Computed values

compound & symmetry & functional & result \\
\hline
C17H18O3S & P-1 & r2SCAN+SOC & energy separation of the spin-split valence bands 0.00 meV; linear spin-splitting coefficient for holes 0.00 eV Å; conduction-band spin splitting Δc 0.00 meV; spin-splitting parameter α of the conduction band 0.00 eV Å \\
orthorhombic NbO(PO4) & Pnma & r2SCAN+SOC & energy separation of the spin-split valence bands 0.00 meV; linear spin-splitting coefficient for holes 0.00 eV Å; conduction-band spin splitting Δc 0.00 meV; spin-splitting parameter α of the conduction band 0.00 eV Å \\
RaGa2O4 & P6322 & r2SCAN+SOC & energy separation of the spin-split valence bands 5 meV; linear spin-splitting coefficient for holes 0.09 eV Å; conduction-band spin splitting Δc 0.00 meV \\
Cs2NaAu3F12 & R-3 & r2SCAN+SOC & energy separation of the spin-split valence bands 0.00 meV; linear spin-splitting coefficient for holes 0.00 eV Å; conduction-band spin splitting Δc 0.00 meV; spin-splitting parameter α of the conduction band 0.00 eV Å \\
PdSn(BO3)2 & P-1 & r2SCAN+SOC & energy separation of the spin-split valence bands 0.00 meV; linear spin-splitting coefficient for holes 0.00 eV Å; conduction-band spin splitting Δc 0.00 meV; spin-splitting parameter α of the conduction band 0.00 eV Å \\
C6H8O6U & P-1 & r2SCAN+SOC & energy separation of the spin-split valence bands 0.00 meV; linear spin-splitting coefficient for holes 0.00 eV Å; conduction-band spin splitting Δc 0.00 meV; spin-splitting parameter α of the conduction band 0.00 eV Å \\
CeBeSc2N4 & Cmcm & r2SCAN+SOC & energy separation of the spin-split valence bands 0.00 meV; linear spin-splitting coefficient for holes 0.00 eV Å; conduction-band spin splitting Δc 0.00 meV; spin-splitting parameter α of the conduction band 0.00 eV Å \\
C14H18Cl2N2 & C2 & r2SCAN+SOC & energy separation of the spin-split valence bands 2 meV; conduction-band spin splitting Δc 0.00 meV \\